First-principles data

Calculations on the (001) surface of cotunnite-type ZrO2 (space group Pnma) (6.5 Å film) with GGA-PBEsol yield an electron affinity of 3.14 eV. When ZrO2 (phase not stated) is measured, the electron affinity is 2.5 eV.

With r²SCAN, we obtain for a two-dimensional structure of Bi3SbTe6 (space group Cm) (thickness 1 layer) (remark: doubtful) an electron affinity of 4.22 eV.